Relaxed structures from a DFT study of interstitial Pt at the Frank partial of interstitial type in Si (Fd-3m)

They can include metastable forms and reference structures, such as a clean host or a free molecule. Learned potentials proposed many of the starting structures, and made any amorphous part.

The defect in the dipole's cell (PtSi624), relaxed in r2SCAN:
625
Lattice="20.0514 -20.3168 -0.0005 20.2121 20.3168 -0.0013 0 0 15.3992" pbc="T T T"
Si 25.356 -12.417 0.014
Si 25.369 -10.079 0.045
Si 18.647 -9.766 0.02
Si 14.145 -9.123 0.012
Si 20.893 -9.034 0.033
Si 14.151 -6.741 0.045
Si 30.13 4.398 0.008
Si 25.588 6.802 0.046
Si 18.806 9.019 0.033
Si 25.593 9.197 0.006
Si 21.054 9.773 0.016
Si 14.325 10.049 0.047
Si 14.328 12.395 0.012
Si 27.656 -9.565 0.082
Si 27.648 -7.193 0.088
Si 20.91 -6.687 0.066
Si 29.916 -6.626 0.085
Si 23.185 -6.032 0.077
Si 16.387 -5.884 0.064
Si 29.902 -4.25 0.116
Si 23.213 -3.666 0.105
Si 16.4 -3.507 0.11
Si 25.499 -3.031 0.119
Si 11.806 -2.803 0.12
Si 18.681 -2.735 0.113
Si 21.075 2.747 0.114
Si 28.116 3.162 0.135
Si 23.361 3.526 0.107
Si 16.472 3.6 0.128
Si 23.358 5.912 0.06
Si 16.511 5.975 0.089
Si 9.785 6.544 0.12
Si 18.79 6.667 0.07
Si 12.051 7.123 0.104
Si 12.045 9.501 0.083
Si 27.695 -0.653 0.238
Si 25.393 -0.609 0.173
Si 18.741 -0.364 0.177
Si 21.025 0.374 0.171
Si 14.182 2.889 0.157
Si 9.764 4.151 0.169
Si 14.188 0.471 0.271
Si 11.922 -0.293 0.425
Si 29.29 1.163 0.695
Si 8.285 -1.331 1.472
Si 5.997 -1.131 1.6
Si 33.499 1.178 1.617
Si 33.544 -1.08 1.731
Si 5.941 1.128 1.657
Si 3.828 1.952 1.746
Si 37.771 1.981 1.749
Si 22.055 18.353 1.739
Si 19.709 -19.146 1.761
Si 6.379 -4.75 1.846
Si 8.501 -3.622 1.845
Si 35.691 -1.909 1.764
Si 22.115 16.012 1.839
Si 19.904 19.16 1.762
Si 24.117 -16.069 1.874
Si 17.556 -15.993 1.855
Si 19.752 -15.207 1.865
Si 26.445 -13.267 1.939
Si 13.121 -13.112 1.902
Si 19.753 -12.877 1.904
Si 15.3 -12.182 1.91
Si 21.988 -12.158 1.92
Si 15.295 -9.833 1.938
Si 10.82 -9.536 1.907
Si 10.861 -7.163 1.897
Si 33.297 -4.727 1.881
Si 35.585 -4.226 1.865
Si 31.246 1.617 1.942
Si 6.363 4.728 1.898
Si 33.385 4.897 1.899
Si 28.86 7.276 1.919
Si 22.207 9.034 1.943
Si 28.891 9.645 1.91
Si 24.431 9.903 1.927
Si 17.7 12.155 1.914
Si 24.431 12.26 1.89
Si 19.933 12.887 1.897
Si 26.612 13.244 1.873
Si 13.237 13.257 1.932
Si 19.92 15.219 1.856
Si 28.745 -10.468 2.014
Si 22.01 -9.825 1.955
Si 24.285 -9.211 1.973
Si 17.522 -8.999 1.951
Si 30.996 -7.53 2.01
Si 24.308 -6.853 2
Si 17.535 -6.64 1.986
Si 26.59 -6.257 2.017
Si 12.988 -6.012 1.975
Si 19.797 -5.878 1.998
Si 26.657 -3.866 2.038
Si 12.977 -3.581 2.035
Si 19.836 -3.514 2.032
Si 22.129 -2.797 2.041
Si 15.242 -2.73 2.042
Si 24.555 2.744 2.017
Si 19.916 3.527 2.033
Si 31.248 3.911 2.007
Si 19.938 5.892 1.996
Si 26.743 6.092 1.988
Si 13.12 6.194 2.034
Si 22.201 6.669 1.98
Si 15.4 6.82 2.009
Si 8.7 7.474 2.03
Si 15.416 9.184 1.974
Si 17.689 9.818 1.953
Si 10.961 10.414 2.01
Si 28.922 -3.173 2.06
Si 22.194 -0.414 2.095
Si 24.491 0.333 2.135
Si 17.596 0.421 2.108
Si 17.623 2.797 2.053
Si 10.801 3.148 2.129
Si 26.808 3.664 2.058
Si 13.083 3.79 2.072
Pt 28.852 -0.765 2.25
Si 15.324 -0.338 2.167
Si 10.877 0.714 2.425
Si 8.818 -0.065 3.335
Si 5.012 -1.917 3.547
Si 34.584 1.958 3.542
Si 30.705 0.078 3.612
Si 7.141 1.595 3.576
Si 20.732 -18.345 3.688
Si 32.429 -1.573 3.706
Si 2.853 -1.157 3.653
Si 36.774 -1.136 3.665
Si 2.82 1.155 3.668
Si 36.744 1.18 3.655
Si 18.87 18.361 3.681
Si 20.828 -16.004 3.784
Si 23.046 -15.272 3.801
Si 16.489 -15.216 3.796
Si 23.08 -12.96 3.841
Si 16.446 -12.892 3.828
Si 18.657 -12.092 3.836
Si 11.967 -10.181 3.839
Si 7.572 -7.667 3.808
Si 9.711 -6.514 3.812
Si 5.171 -4.204 3.761
Si 9.726 -4.128 3.794
Si 32.227 -3.883 3.818
Si 7.449 3.875 3.819
Si 34.537 4.251 3.803
Si 32.144 7.783 3.831
Si 27.744 10.291 3.836
Si 21.05 12.115 3.824
Si 23.26 12.929 3.811
Si 16.606 12.963 3.832
Si 16.62 15.281 3.787
Si 23.216 15.25 3.769
Si 18.837 16.016 3.774
Si 25.361 -12.409 3.864
Si 25.378 -10.069 3.896
Si 18.663 -9.75 3.871
Si 27.664 -9.549 3.936
Si 14.132 -9.135 3.866
Si 20.912 -9.009 3.884
Si 27.662 -7.172 3.943
Si 14.145 -6.748 3.898
Si 20.942 -6.656 3.916
Si 23.224 -5.975 3.926
Si 16.383 -5.886 3.915
Si 23.374 3.524 3.938
Si 29.968 4.334 3.899
Si 23.358 5.912 3.906
Si 16.512 5.975 3.936
Si 18.791 6.667 3.917
Si 29.987 6.687 3.87
Si 25.58 6.822 3.903
Si 18.807 9.019 3.88
Si 25.588 9.212 3.862
Si 12.046 9.503 3.933
Si 21.055 9.772 3.863
Si 14.326 10.05 3.895
Si 14.33 12.396 3.856
Si 29.924 -6.592 3.95
Si 29.921 -4.203 3.955
Si 23.288 -3.595 3.956
Si 16.399 -3.509 3.959
Si 25.589 -2.91 3.955
Si 11.805 -2.802 3.97
Si 18.682 -2.735 3.961
Si 25.753 -0.49 4.014
Si 18.748 -0.364 4.019
Si 21.036 0.374 4.006
Si 21.085 2.748 3.954
Si 14.183 2.888 4.004
Si 27.981 2.902 4.006
Si 16.472 3.6 3.975
Si 9.764 4.151 4.02
Si 9.786 6.544 3.97
Si 12.052 7.124 3.955
Si 14.187 0.47 4.118
Si 28.106 0.375 4.222
Si 11.921 -0.293 4.274
Si 8.28 -1.33 5.323
Si 5.991 -1.131 5.45
Si 5.935 1.128 5.506
Si 33.677 1.168 5.487
Si 31.395 1.396 5.463
Si 19.711 -19.147 5.605
Si 35.817 -1.945 5.61
Si 33.715 -1.096 5.571
Si 3.822 1.951 5.595
Si 37.775 1.983 5.59
Si 22.049 18.354 5.584
Si 19.896 19.159 5.603
Si 24.117 -16.069 5.722
Si 17.572 -15.991 5.71
Si 19.765 -15.203 5.718
Si 13.098 -13.173 5.744
Si 10.859 -7.162 5.75
Si 6.376 -4.746 5.698
Si 33.321 -4.739 5.739
Si 35.613 -4.248 5.718
Si 8.499 -3.62 5.696
Si 6.363 4.729 5.747
Si 33.328 4.819 5.728
Si 24.428 12.264 5.743
Si 19.935 12.886 5.744
Si 26.608 13.248 5.727
Si 19.921 15.218 5.702
Si 22.114 16.013 5.687
Si 26.447 -13.265 5.787
Si 19.763 -12.872 5.755
Si 15.281 -12.21 5.755
Si 21.997 -12.148 5.769
Si 15.287 -9.854 5.785
Si 22.021 -9.813 5.805
Si 10.815 -9.534 5.762
Si 24.297 -9.191 5.821
Si 17.516 -9.007 5.798
Si 24.324 -6.827 5.849
Si 17.535 -6.646 5.833
Si 12.986 -6.012 5.826
Si 19.8 -5.877 5.843
Si 31.208 3.707 5.75
Si 19.937 5.891 5.844
Si 26.733 6.088 5.836
Si 22.199 6.667 5.827
Si 28.831 7.297 5.792
Si 22.205 9.033 5.792
Si 15.418 9.183 5.821
Si 28.883 9.66 5.774
Si 17.691 9.818 5.801
Si 24.426 9.907 5.783
Si 17.702 12.155 5.759
Si 13.251 13.25 5.785
Si 28.749 -10.465 5.863
Si 31.005 -7.524 5.858
Si 26.605 -6.216 5.866
Si 26.653 -3.804 5.889
Si 12.976 -3.581 5.885
Si 19.841 -3.512 5.877
Si 28.925 -3.147 5.92
Si 22.137 -2.788 5.879
Si 15.241 -2.73 5.891
Si 22.221 -0.411 5.91
Si 24.53 0.342 5.921
Si 17.595 0.421 5.948
Si 24.523 2.748 5.876
Si 17.624 2.797 5.899
Si 19.918 3.526 5.876
Si 26.761 3.651 5.896
Si 13.085 3.786 5.92
Si 13.123 6.189 5.88
Si 15.401 6.819 5.858
Si 8.701 7.476 5.88
Si 10.964 10.417 5.861
Si 15.323 -0.338 6.013
Si 10.802 3.146 5.978
Si 28.854 -0.688 6.288
Si 10.875 0.713 6.275
Si 8.814 -0.063 7.185
Si 30.864 0.087 7.282
Si 5.003 -1.914 7.398
Si 7.135 1.594 7.426
Si 34.652 1.956 7.433
Si 20.726 -18.346 7.539
Si 32.535 -1.577 7.499
Si 2.842 -1.157 7.504
Si 36.816 -1.14 7.536
Si 2.814 1.154 7.519
Si 36.798 1.175 7.521
Si 18.901 18.355 7.545
Si 20.834 -16.005 7.637
Si 16.478 -15.217 7.638
Si 5.168 -4.2 7.613
Si 9.725 -4.128 7.645
Si 34.524 4.248 7.638
Si 16.636 15.269 7.644
Si 23.213 15.254 7.62
Si 18.849 16.012 7.627
Si 23.051 -15.271 7.652
Si 23.084 -12.958 7.69
Si 16.443 -12.895 7.673
Si 25.363 -12.406 7.712
Si 18.655 -12.094 7.683
Si 11.964 -10.204 7.682
Si 25.38 -10.064 7.743
Si 18.66 -9.754 7.718
Si 14.127 -9.147 7.712
Si 20.908 -9.012 7.731
Si 7.566 -7.662 7.663
Si 14.143 -6.757 7.745
Si 9.708 -6.513 7.663
Si 32.249 -3.874 7.661
Si 7.447 3.873 7.668
Si 29.977 4.211 7.684
Si 29.995 6.601 7.682
Si 32.134 7.75 7.668
Si 18.807 9.019 7.73
Si 25.584 9.204 7.714
Si 21.054 9.771 7.714
Si 14.33 10.044 7.745
Si 27.734 10.297 7.694
Si 21.048 12.114 7.675
Si 14.339 12.388 7.708
Si 23.256 12.934 7.662
Si 16.615 12.954 7.685
Si 27.666 -9.542 7.781
Si 27.664 -7.161 7.786
Si 20.934 -6.661 7.764
Si 29.926 -6.579 7.787
Si 23.214 -5.979 7.775
Si 16.38 -5.891 7.761
Si 29.939 -4.176 7.812
Si 23.262 -3.602 7.806
Si 16.397 -3.512 7.805
Si 25.549 -2.897 7.819
Si 11.805 -2.802 7.82
Si 18.679 -2.737 7.803
Si 21.036 0.373 7.83
Si 21.069 2.747 7.806
Si 27.917 2.848 7.829
Si 23.349 3.525 7.796
Si 16.476 3.599 7.824
Si 23.349 5.911 7.759
Si 16.512 5.975 7.786
Si 9.786 6.54 7.818
Si 18.792 6.666 7.767
Si 25.573 6.81 7.755
Si 12.054 7.114 7.8
Si 12.052 9.489 7.773
Si 25.55 -0.47 7.928
Si 18.748 -0.366 7.854
Si 14.185 2.888 7.854
Si 9.763 4.148 7.868
Si 14.187 0.47 7.965
Si 11.921 -0.294 8.122
Si 27.795 0.316 8.108
Si 8.276 -1.328 9.172
Si 31.39 1.385 9.208
Si 5.986 -1.13 9.301
Si 33.672 1.16 9.336
Si 33.719 -1.104 9.431
Si 5.931 1.129 9.358
Si 3.815 1.95 9.447
Si 22.054 18.354 9.447
Si 19.722 -19.148 9.47
Si 6.373 -4.741 9.55
Si 8.497 -3.618 9.546
Si 35.823 -1.946 9.467
Si 37.789 1.981 9.463
Si 22.116 16.014 9.542
Si 19.902 19.158 9.473
Si 24.116 -16.071 9.574
Si 17.566 -15.993 9.554
Si 19.76 -15.206 9.564
Si 26.445 -13.269 9.635
Si 13.093 -13.184 9.586
Si 19.76 -12.875 9.602
Si 15.276 -12.217 9.6
Si 21.994 -12.153 9.617
Si 15.282 -9.861 9.632
Si 10.815 -9.547 9.603
Si 17.51 -9.014 9.646
Si 10.86 -7.171 9.594
Si 33.329 -4.742 9.584
Si 35.619 -4.25 9.567
Si 31.204 3.682 9.576
Si 6.362 4.726 9.596
Si 33.321 4.808 9.567
Si 28.846 7.246 9.612
Si 22.203 9.032 9.645
Si 28.891 9.625 9.606
Si 24.424 9.908 9.632
Si 17.704 12.152 9.616
Si 24.425 12.265 9.593
Si 19.936 12.884 9.598
Si 13.255 13.245 9.631
Si 26.604 13.254 9.578
Si 19.925 15.217 9.558
Si 28.747 -10.471 9.706
Si 22.015 -9.819 9.652
Si 24.291 -9.201 9.669
Si 31.014 -7.554 9.678
Si 24.312 -6.838 9.695
Si 17.526 -6.653 9.681
Si 26.594 -6.232 9.711
Si 12.985 -6.018 9.672
Si 19.788 -5.886 9.691
Si 26.628 -3.825 9.731
Si 12.976 -3.584 9.732
Si 19.821 -3.523 9.726
Si 22.107 -2.799 9.73
Si 15.241 -2.732 9.738
Si 24.492 2.742 9.736
Si 19.917 3.525 9.734
Si 26.748 3.614 9.744
Si 19.936 5.891 9.697
Si 26.735 6.061 9.681
Si 13.123 6.189 9.732
Si 22.198 6.666 9.683
Si 15.402 6.817 9.709
Si 8.7 7.471 9.727
Si 15.419 9.18 9.673
Si 17.692 9.815 9.654
Si 10.967 10.396 9.693
Si 28.906 -3.186 9.769
Si 22.125 -0.421 9.78
Si 24.379 0.34 9.806
Si 17.596 0.42 9.792
Si 17.623 2.796 9.753
Si 10.802 3.146 9.828
Si 13.085 3.786 9.77
Si 15.324 -0.339 9.858
Si 28.816 -0.729 10.063
Si 10.878 0.713 10.124
Si 8.818 -0.063 11.033
Si 30.829 0.103 11.03
Si 5.005 -1.913 11.253
Si 32.482 -1.581 11.331
Si 7.139 1.595 11.274
Si 34.62 1.951 11.293
Si 20.725 -18.348 11.405
Si 2.845 -1.156 11.364
Si 36.793 -1.142 11.404
Si 2.814 1.155 11.378
Si 36.772 1.173 11.378
Si 18.885 18.357 11.408
Si 20.824 -16.008 11.487
Si 23.043 -15.277 11.501
Si 16.477 -15.22 11.483
Si 23.075 -12.966 11.539
Si 16.439 -12.898 11.519
Si 18.65 -12.1 11.53
Si 11.964 -10.205 11.527
Si 7.572 -7.672 11.503
Si 9.71 -6.515 11.507
Si 5.168 -4.199 11.466
Si 9.727 -4.129 11.491
Si 32.239 -3.888 11.5
Si 7.448 3.875 11.518
Si 29.984 4.194 11.523
Si 34.523 4.246 11.479
Si 30.002 6.59 11.521
Si 32.135 7.749 11.51
Si 27.743 10.284 11.526
Si 21.048 12.115 11.528
Si 23.257 12.932 11.515
Si 16.611 12.956 11.538
Si 16.631 15.272 11.499
Si 23.214 15.253 11.474
Si 18.845 16.013 11.48
Si 25.356 -12.419 11.56
Si 25.369 -10.081 11.59
Si 18.653 -9.761 11.566
Si 27.656 -9.566 11.626
Si 14.126 -9.148 11.559
Si 20.9 -9.023 11.58
Si 27.649 -7.194 11.627
Si 14.141 -6.759 11.593
Si 20.92 -6.674 11.612
Si 29.928 -6.668 11.605
Si 23.197 -6.001 11.623
Si 16.377 -5.894 11.611
Si 29.947 -4.307 11.594
Si 23.354 5.912 11.615
Si 16.512 5.974 11.638
Si 18.791 6.666 11.62
Si 25.582 6.81 11.598
Si 18.806 9.019 11.584
Si 25.588 9.203 11.556
Si 12.048 9.497 11.626
Si 21.053 9.772 11.567
Si 14.328 10.044 11.595
Si 14.336 12.389 11.56
Si 23.233 -3.626 11.651
Si 16.392 -3.515 11.657
Si 25.516 -2.944 11.663
Si 11.807 -2.803 11.668
Si 18.67 -2.741 11.657
Si 25.472 -0.519 11.74
Si 18.718 -0.368 11.716
Si 20.989 0.373 11.702
Si 21.071 2.747 11.668
Si 27.925 2.809 11.669
Si 14.184 2.888 11.705
Si 23.361 3.525 11.668
Si 16.473 3.598 11.676
Si 9.764 4.149 11.718
Si 9.786 6.542 11.668
Si 12.053 7.12 11.651
Si 14.193 0.47 11.816
Si 27.701 0.235 11.863
Si 11.925 -0.294 11.971
Si 8.285 -1.33 13.021
Si 31.318 1.393 13.003
Si 5.996 -1.13 13.151
Si 5.94 1.129 13.208
Si 33.603 1.158 13.181
Si 19.699 -19.147 13.327
Si 35.759 -1.935 13.326
Si 33.635 -1.104 13.292
Si 3.827 1.951 13.298
Si 37.758 1.978 13.324
Si 22.046 18.355 13.301
Si 19.892 19.159 13.331
Si 24.116 -16.069 13.423
Si 17.551 -15.996 13.408
Si 19.748 -15.213 13.417
Si 13.098 -13.172 13.43
Si 15.28 -12.213 13.446
Si 10.819 -9.539 13.449
Si 10.86 -7.166 13.441
Si 6.379 -4.749 13.397
Si 33.313 -4.741 13.434
Si 35.603 -4.244 13.417
Si 8.501 -3.621 13.394
Si 31.214 3.699 13.43
Si 6.362 4.727 13.447
Si 33.328 4.817 13.405
Si 28.893 9.632 13.448
Si 24.43 12.26 13.441
Si 19.933 12.886 13.449
Si 26.611 13.245 13.423
Si 19.92 15.219 13.411
Si 22.113 16.014 13.393
Si 26.444 -13.268 13.486
Si 19.747 -12.884 13.453
Si 21.981 -12.169 13.467
Si 15.283 -9.857 13.48
Si 21.997 -9.839 13.502
Si 24.27 -9.234 13.518
Si 17.511 -9.014 13.495
Si 31.003 -7.543 13.548
Si 24.278 -6.883 13.543
Si 17.525 -6.653 13.531
Si 12.987 -6.014 13.522
Si 19.786 -5.89 13.542
Si 28.873 -3.44 13.516
Si 19.936 5.891 13.548
Si 26.749 6.073 13.521
Si 22.199 6.669 13.534
Si 28.865 7.258 13.456
Si 22.205 9.034 13.495
Si 15.416 9.183 13.525
Si 17.689 9.818 13.505
Si 24.43 9.902 13.479
Si 17.7 12.156 13.469
Si 13.245 13.246 13.48
Si 28.744 -10.472 13.559
Si 26.554 -6.305 13.557
Si 26.575 -3.926 13.562
Si 12.976 -3.582 13.583
Si 19.818 -3.526 13.578
Si 22.105 -2.808 13.584
Si 15.241 -2.731 13.591
Si 28.716 -1.095 13.6
Si 22.116 -0.425 13.629
Si 24.374 0.322 13.638
Si 24.533 2.733 13.603
Si 17.62 2.796 13.605
Si 19.912 3.526 13.587
Si 26.806 3.633 13.585
Si 13.084 3.788 13.621
Si 13.121 6.193 13.583
Si 15.4 6.819 13.559
Si 8.699 7.471 13.578
Si 10.963 10.404 13.554
Si 15.322 -0.338 13.717
Si 17.592 0.421 13.659
Si 10.802 3.147 13.678
Si 10.881 0.713 13.973
Si 30.56 -0.105 14.576
Si 8.822 -0.065 14.883
Si 5.014 -1.917 15.098
Si 7.145 1.595 15.126
Si 34.55 1.959 15.139
Si 20.734 -18.346 15.245
Si 32.361 -1.569 15.186
Si 2.856 -1.156 15.207
Si 2.822 1.155 15.222
Si 36.717 1.178 15.233
Si 20.826 -16.006 15.336
Si 16.461 -15.222 15.337
Si 5.172 -4.204 15.312
Si 9.728 -4.131 15.342
Si 32.203 -3.887 15.341
Si 36.757 -1.137 15.253
Si 34.498 4.255 15.338
Si 23.216 15.251 15.32
Si 18.835 16.017 15.329
Si 18.857 18.362 15.258
Si 23.044 -15.275 15.351
Si 23.075 -12.964 15.39
Si 16.43 -12.899 15.373
Si 18.643 -12.105 15.382
Si 11.985 -10.156 15.379
Si 7.574 -7.675 15.353
Si 9.712 -6.517 15.358
Si 7.449 3.876 15.368
Si 30.07 6.727 15.382
Si 32.19 7.82 15.365
Si 27.747 10.28 15.376
Si 21.049 12.115 15.376
Si 23.26 12.93 15.361
Si 16.604 12.964 15.389
Si 16.619 15.282 15.351
